First-principles data

amorphous HfO₂ with 6.7 OH per 100 Å² of surface, reaction O-H* + HfCl4 → O-HfCl3* + HCl at a full inhibitor layer of butyltrihydroxysilane (bound by Si(nBu)(OH)3 + OH* → SiC4H11O3* + H2O; 4.2 per nm²), surface cell area 1.19 nm² by optB88-vdW//r²SCAN+rVV10 (remark: not checked against measurements; one patch of a glass that a learned potential made; other bonds change too; the reference layer relaxed to a lower form) → reaction energy between isolated reactants and isolated products 0.28 eV
bare (100) face of TiN, bis(acetylacetonato)dicarbonylruthenium adsorbed on a full inhibitor layer of bis(dimethylamino)dimethylsilane (bound by SiMe2(NMe2)2 → SiC4H12N* + C2H6N*; 1.1 per nm²), less one molecule per cell,, surface cell area 1.78 nm² by transition-state theory on r²SCAN+rVV10 (remark: not checked against measurements; with estimated vibrations) → Arrhenius parameter E_a of molecular desorption at 250 °C 4.39 eV, log10 of the desorption prefactor of the molecularly adsorbed species in s⁻¹ at 250 °C 22.1, decadic logarithm of the molecular desorption rate constant in s⁻¹ at 150 °C -30.2, decadic logarithm of the molecular desorption rate constant in s⁻¹ at 250 °C -20.2, decadic logarithm of the molecular desorption rate constant in s⁻¹ at 350 °C -13.4
pristine Ru(0001), reaction [C4H10O3Si]H* + HfCp(NMe2)3 → [C4H10O3Si]Hf(C5H5)(NMe2)2* + HNMe2 (HfCp(NMe2)3 = (cyclopentadienyl)tris(dimethylamido)hafnium) at a full inhibitor layer of butyltrihydroxysilane (bound by Si(nBu)(OH)3 → SiC4H11O3* + ½ H2; 5.1 per nm²), less one molecule per cell,, surface cell area 1.57 nm² by rev-vdW-DF2//r²SCAN+rVV10 (remark: not checked against measurements; an unconfirmed saddle; the reference layer relaxed to a lower form) → saddle-point energy relative to the isolated reactants 0.89 eV, E_TS − E_IS, with the adsorbed state as initial state (IS) 1.50 eV
Si-CH₃-terminated amorphous SiO₂ (4.1 groups per nm²), (1-ethyl-1,4-cyclohexadiene)(ethylbenzene)ruthenium adsorbed, surface cell area 1.45 nm² by HSE06-D3(BJ)//r²SCAN+rVV10 (remark: not checked against measurements; one patch of a glass that a learned potential made; the slab may have a lower form) → energy change on adsorption of the intact molecule (negative if bound) -0.85 eV
bare Cu(111), RuO4 adsorbed on a full inhibitor layer of isopropanol (bound by iPrOH → C3H7O* + ½ H2; 3.4 per nm²), 1.48 nm² cell by transition-state theory on r²SCAN+rVV10 (remark: not checked against measurements; the inhibitors move aside, over an unknown barrier; with estimated vibrations) → Arrhenius parameter E_a of molecular desorption at 250 °C 3.59 eV, log10 of the desorption prefactor of the molecularly adsorbed species in s⁻¹ at 250 °C 17.0, decadic logarithm of the molecular desorption rate constant in s⁻¹ at 150 °C -25.8, decadic logarithm of the molecular desorption rate constant in s⁻¹ at 250 °C -17.6, decadic logarithm of the molecular desorption rate constant in s⁻¹ at 350 °C -12.0
pristine W(110), reaction C3H4F3S* → C3H4F3* + S* at a full inhibitor layer of CF3C2H4SH (bound by CF3C2H4SH → C3H4SF3* + ½ H2; 6.1 per nm²), surface cell area 1.48 nm² by rev-vdW-DF2//r²SCAN+rVV10 (remark: r2SCAN+rVV10 missed its lab check on layers' densities and losses; the products may lie far above their lowest places) → E_rxn, adsorbed final state -0.43 eV